First-principles data

Formula	Symmetry	System	Method	Remark	Result
orthorhombic Al4AuCa2Pt5	Cmmm	uniaxially strained by -0.75% along [001]	r2SCAN	doubtful	mean density of states in a window of roughly ±0.4 eV centred on E_F 0.273 states/eV per atom
monoclinic AlCa2Ga3	Cm	-	HSE12	-	mean density of states in a window of roughly ±0.2 eV centred on E_F 0.238 states/eV per atom
trigonal Ca2Cu3	P-3m1	-	PBEsol	-	ρλ along the c-axis 15.04 10⁻¹⁶ Ω m²
rhombohedral BiMgSbSn	R3m	-	PBEsol	-	mean density of states in a window of roughly ±0.2 eV centred on E_F 0.258 states/eV per atom; average band velocity magnitude at E_F 3.869 10⁵ m/s; G_H 7.83 GPa; aggregate Young's modulus Y (VRH) 21.76 GPa; c11 50.87 GPa; c12 37.18 GPa
Hf2SiN4	P-3m1	on the lattice of Hf2CN4	TPSS	-	calculated E_g 0.0 eV
Cd3Sc3As3SeS2	Cm	-	r2SCAN+SOC	-	enthalpy of formation -1.0 eV atom⁻¹
trigonal As3B4Ga2Sb3	P3m1	-	LDA+SOC	doubtful: the gap is so narrow that the bands may be crossed or inverted	calculated E_g 0.1 eV
orthorhombic CoIrMoW	Pmmm	+2.4% isotropic strain within the (001) plane	PBEsol	-	mean density of states in a window of roughly ±0.2 eV centred on E_F 0.553 states/eV per atom; average band velocity magnitude at E_F 5.652 10⁵ m/s; E(ε) − E(0) 25.87 meV/atom; half-trace of the in-plane stress tensor (compression negative) 12.16 GPa
tetragonal AgAl7Y2	P-4m2	-	PET-MAD-S 1.6 (machine-learned potential)	-	bulk modulus K 75 GPa
trigonal As2Cd2CsK	P-3m1	-	HSE06	-	lattice parameter a 4.563 Å; c lattice constant 10.94 Å; D_calc 4.603 g/cm3; mean distance to the closest neighbouring atom 3.017 Å
tetragonal GaHgInTe4	I-4	-	PBEsol	-	Debye characteristic temperature from elastic data 165.1 K
rhombohedral AuS2Y	R-3m	-	PBEsol	-	volume per atom 26 A^3/atom